First-principles data

1. Pd$_2$Pt$_3$Te (C2/m): PBEsol density 15.99 g cm⁻³, average nearest-neighbor distance ⟨d$_{NN}$⟩ 2.725 Å, unit cell dimension a 8.315 Å, b-axis length 4.735 Å, c-axis length 5.597 Å, interaxial angle β in the conventional cell 119.2 degrees
2. NaTi$_2$TaO$_6$ (R$\bar{3}$): N12 calculated band-gap energy 0.0 eV
3. L12 Pt3Sn (Pm-3m), Be substituting for Sn, 1 in 8: HSE06 ΔE$_{sub}$ 0.9 eV
4. Fe2P-type Pt$_2$Ge: PBEsol DOS near E$_F$ (about ±0.4 eV) 0.234 states/eV per atom, Hill-averaged shear modulus G$_H$ 41.51 GPa, polycrystalline Young's modulus (Hill) 116.7 GPa, elastic tensor component C$_{11}$ 253.3 GPa, elastic tensor component C$_{12}$ 193.1 GPa, elastic tensor component C$_{13}$ 190.6 GPa
5. Ga4BAs3Sb2 (R3m), (11-20) surface, 6.0 Å film: HISS (remark: doubtful: it includes the strain energy of another functional's geometry) surface energy σ 0.8 J m-2
6. TiNb$_2$WAl$_{12}$ (Cmm2), neutral niobium vacancy defect (v$_\text{Nb}$) (site 1 of 2), 48-atom simulation cell: r2SCAN+rVV10 DOS near E$_F$ (about ±0.4 eV) 0.239 states/eV per atom
7. lutetium scandate(11$\bar{2}$0) surface (P6$_3$/mmc), thickness t = 3.5 Å: r²SCAN IP 5.8 eV
8. RhPtCu4 (P4/mmm), (110) surface, 7.7 Å film: r²SCAN workfunction 5.0 eV
9. TiIrGe(001) surface (Pnma), thickness t = 14.7 Å: mBEEF DOS near E$_F$ (about ±0.2 eV) 0.681 states/eV per atom
10. MnCo$_2$Se$_6$ (C2/m), 2D slab, 2L: MS-B86bl DOS near E$_F$ (about ±0.2 eV) 0.390 states/eV per atom, spin polarization around the Fermi energy 12.02 %, maximum local spin moment 3.078 Bohr magnetons
11. TiSn$_3$S$_7$Se (Pm), 2D slab, number of layers: 1: LDA (remark: doubtful: it includes the strain energy of another functional's geometry) formation energy from the elements -0.7 eV/atom
12. RuAl2 (Fddd), (001) surface, 11.0 Å film: PET-OMat-S+D3(BJ) (machine-learned potential) surface energy σ 2.2 J m-2
13. YGeBi (Cmcm): PBEsol (remark: doubtful) DOS near E$_F$ (about ±0.4 eV) 0.366 states/eV per atom
14. HfZrV$_2$Se$_8$ (C2/m), 2D slab, number of layers: 1: r2SCAN+D3(BJ) workfunction 5.8 eV
15. Ta$_2$Nb$_2$CrN$_5$ (I4mm): MACE-MPA-0 (machine-learned potential) (remark: not the ground state) Hill-averaged shear modulus G$_H$ 79.82 GPa, polycrystalline Young's modulus (Hill) 219.1 GPa, elastic tensor component C$_{11}$ 434.4 GPa, elastic tensor component C$_{12}$ 322.9 GPa, elastic tensor component C$_{13}$ 188.7 GPa, elastic tensor component C$_{33}$ 362.9 GPa
16. LaMn$_{12}$ (I4/mmm), neutral manganese vacancy defect (v$_\text{Mn}$) (12-fold site), 26-atom simulation cell: PBEsol (remark: doubtful) mean outward displacement of first-shell atoms from the defect site -0.017 Å, maximum host-atom displacement 0.187 Å
17. Ca$_5$Ag(110) surface (P4/mmm), thickness t = 5.3 Å: HSE06 workfunction 2.7 eV
18. MgCdTeS (Cm): PBEsol (remark: doubtful) hole eff. mass (directional harmonic avg.) 0.608 m0
19. Co$_2$PdNi$_5$(11$\bar{2}$0) surface (R3m), thickness t = 6.3 Å: EAM (force field) surface energy σ 2.0 J m-2
20. Zn$_3$Cd$_3$SnGe$_5$As$_{12}$ (P1): PBEsol formation energy from the elements -0.1 eV/atom
21. ScNiAl4 (P21/m), (110) surface, 3.8 Å film: r²SCAN (remark: doubtful) DOS near E$_F$ (about ±0.2 eV) 0.622 states/eV per atom
22. ScAl3N4 (Amm2), neutral Al vacancy (site 1 of 2), 64-atom cell: PBEsol+SOC net spin magnetization integrated over the cell 3 Bohr magnetons, maximum local spin moment 0.489 Bohr magnetons, maximum absolute m$_{orb}$ over all atomic sites 0.001 Bohr magnetons
23. HfSn$_3$O$_8$ (P2), substitutional nitrogen on the oxygen site (N$_\text{O}$) (site 4 of 4), 1 out of 16: LDA net spin magnetization integrated over the cell 1 Bohr magnetons, maximum local spin moment 0.727 Bohr magnetons
24. Ni$_2$AgTe$_3$ (P$\bar{3}$m1), neutral silver on the nickel site (Ag$_\text{Ni}$) (next to 6 Te), 36 atoms per supercell, pure elements as reference: TM (remark: doubtful: it includes the strain energy of another functional's geometry) formation enthalpy 0.4 eV
25. Mg$_6$LaCu$_2$ (P4/mmm): SevenNet-l3i5 (machine-learned potential) formation energy from the elements -0.1 eV/atom
26. indium tantalate (I4$_1$md): SCAN strong-absorption onset (α = 10 μm⁻¹) 4.440 eV, power reflection coefficient at 589 nm 15.00 %, real refractive index (589 nm) 2.264, extinction coefficient κ (λ = 589 nm) 0.000, real refractive index (193 nm) 1.798, extinction coefficient κ (λ = 193 nm) 1.366
27. ScPdGe (P31m), substitutional silicon on the germanium site (Si$_\text{Ge}$) (next to 6 Pd and 3 Sc), 1 out of 9: PBEsol+DMFT maximum dynamically screened moment of a d shell in the paramagnetic state 0.027 Bohr magnetons, highest instantaneous on-site magnetic moment of the d electrons 0.770 Bohr magnetons
28. Ta$_2$Se (P4/nmm), substitutional lutetium on the tantalum site (Lu$_\text{Ta}$) (14-fold site), 1 out of 16: rVV10 DOS near E$_F$ (about ±0.4 eV) 0.581 states/eV per atom
29. Cu4Cd2Si2TeSe7 (Cm): PBEsol energy relative to the composition-weighted average of Cu$_2$CdSiTe$_4$ and Cu$_2$CdSiSe$_4$ in their Aem2 forms 4.159 meV/atom
30. Hg3Zn3S4Se2 (Pmm2), Cu substituting for Zn (site 3 of 3), 1 in 6: TM (remark: doubtful: it includes the strain energy of another functional's geometry) ΔE$_{sub}$ 1.6 eV
31. PdSnSe$_4$ (P2/m): TM (remark: doubtful: it includes the strain energy of another functional's geometry) formation energy from the elements -0.4 eV/atom
32. Mg$_4$Pd$_2$Sn$_5$ (P2/m), neutral native magnesium interstitial (Mg$_\text{i}$), 33-atom simulation cell: r²SCAN maximum host-atom displacement 0.411 Å